a CoIrLa₆(101̄0) slab [R3̄, no. 148] (7.8 Å thick layer) was studied in HISS, where its density of states within about 0.2 eV of the Fermi energy equals 0.933 states/eV per atom. an Ir₂Ta(001) slab [I4₁/amd, no. 141] (12.0 Å thick layer) was studied in r²SCAN, where its theoretical bandgap energy equals 0.0 eV. Within r2SCAN+rVV10, substitutional Re on the Y site (Re(Y)) in VYO₄ [I4₁/amd, no. 141] (site fraction 1/8) is found to have a total spin magnetic moment of the cell of 4 Bohr magnetons and a maximum spin magnetic moment on a single atom of 1.615 Bohr magnetons. Ni₅AuSe₈ [I4̄m2, no. 119] was studied in r²SCAN, where its density of states within about 0.4 eV of the Fermi energy equals 0.595 states/eV per atom. Within GGA-PBEsol, substitutional Cu on the Co site (Cu(Co)) (site 2 of 4) in AlCo [P3m1, no. 156] (25% Cu substitution) is found to have a density of states within about 0.4 eV of the Fermi energy of 0.855 states/eV per atom, a spin polarization near EF of -37.53 % and a maximum spin magnetic moment on a single atom of 1.213 Bohr magnetons. Within GGA-PBEsol, a neutral C-site vacancy (V(C)) in SnTa₄C₂As [P6̄m2, no. 187] (periodic cell with 32 atoms) is found to have a density of states within about 0.4 eV of the Fermi energy of 0.393 states/eV per atom. Within PET-MAD-S 1.6 (machine-learned potential), a Pt₄Ta(100) slab [I4/m, no. 87] (12.5 Å thick layer) is found to have an E_surf of 2.5 J/m2. Substitutional Pd on the Zn site (Pd(Zn)) in zinc-blende ZnS [F4̄3m, no. 216] (site fraction 1/16) was studied in HSE (remark: doubtful: it includes the strain energy of another functional's geometry), where its substitution energy equals 2.9 eV. Ni8Si7Ge [R3] was studied in GGA-PBEsol, where its density of states within about 0.4 eV of the Fermi energy equals 0.368 states/eV per atom and its mixing energy relative to NiSi and NiGe in the P213 structure equals 7.415 meV/atom. an In₂ZnAg₄(001) slab [C2/m, no. 12] (14.6 Å thick layer) was studied in DFT-LDA, where its work function Φ equals 4.3 eV. an AuNb₈(100) slab [I4/mmm, no. 139] (19.3 Å thick layer) was studied in SOGGA, where its work function Φ equals 3.8 eV. A neutral O-site vacancy (V(O)) (site 2 of 4) in WNiLaNaO₆ [P2₁/m, no. 11] (relative to the pure elements, supercell of 40 atoms) was studied in GGA-PBEsol, where its ΔEf equals 3.9 eV.